First-principles data

Crystal & Symmetry & Functional & Magnetization M [μ_B/atom] \\
\hline
UBr₂F₂ & #12 & r²SCAN+rVV10 & 0.4 \\
Th3PuO8 & R-3m & r2SCAN & 0.3 \\
SrV₁₀O₁₅ & #64 & r²SCAN+U & 0.0 \\
Rb₂KRuOF₅ & #107 & r2SCAN & 0.0 \\
CoNi2Pt4Cu & P4mm & r2SCAN & 0.7 \\
Sc₅MnPt₆ & #71 & r2SCAN & 0.0 \\
Cd₆FeO₈ & #139 & r²SCAN+U & 0.3 \\
BiMnWO₆ & #9 & r²SCAN+U & 0.4 \\